- a-InGaZnO4 (low density, 4.75 g/cc), Ga atom (bonded to 4 O; 3.94 Å from the defect) at interstitial H (charge +1; as a hydroxyl; nearest metals Ga at 2.5 Å, Ga at 2.7 Å, In at 2.8 Å, Ga at 3.3 Å and Ga at 3.9 Å): r2SCAN (remark: such values missed their lab check; a learned potential made the glass; includes a lasting rearrangement of the glass) ⁷¹Ga quadrupolar coupling constant C_Q 13.4 MHz, asymmetry parameter of the nuclear quadrupole interaction 0.54